{"compound": "decomposition of adsorbed CH3C(C)CCH2 to adsorbed CH3CC and adsorbed CH2C on the Ru(0001) surface", "method": "RPBE//rev-vdW-DF2", "remark": "not checked against measurements", "ΔrE for separately adsorbed species [eV]": -0.22}
{"compound": "a-SiO2 with a surface OH coverage of 4.1 per nm²", "system": "reaction O-H* + CoCp(CO)2 → O-Co(CO)2* + CpH (CoCp(CO)2 = dicarbonyl(cyclopentadienyl)cobalt), lateral cell area: 1.45 nm²", "method": "optB88-vdW//r2SCAN+rVV10", "remark": "not checked against measurements; one patch of a glass that a learned potential made; other bonds change too; the slab has a lower form", "reaction energy with the products still adsorbed, referenced to the separated reactants [eV]": 0.11, "ΔE_rxn (separated reactants → separated products) [eV]": 0.83, "desorption energy of the gaseous by-product [eV]": 0.72}
{"compound": "β-Si3N4(0001) with 6.0 OH/nm² and 6.0 NH/nm²", "system": "reaction O-[C3H9Si]* + Hf(NMe2)4 → O-Hf(NMe2)3* + [C3H9Si]NMe2 (Hf(NMe2)4 = tetrakis(dimethylamido)hafnium) at a full inhibitor layer of (dimethylamino)trimethylsilane (bound by SiMe3(NMe2) + H* → SiC3H9* + C2H7N; 2.0 per nm²), lateral cell area: 1.50 nm²", "method": "optB88-vdW//r2SCAN+rVV10", "remark": "not checked against measurements; the slab has a lower form", "reaction energy with the products still adsorbed, referenced to the separated reactants [eV]": 0.89, "ΔE_rxn (separated reactants → separated products) [eV]": -0.81}
{"compound": "decomposition of adsorbed CHC to adsorbed CH and adsorbed atomic carbon on the Ir(211) surface", "method": "RPBE//rev-vdW-DF2", "remark": "not checked against measurements", "ΔrE for separately adsorbed species [eV]": 0.15}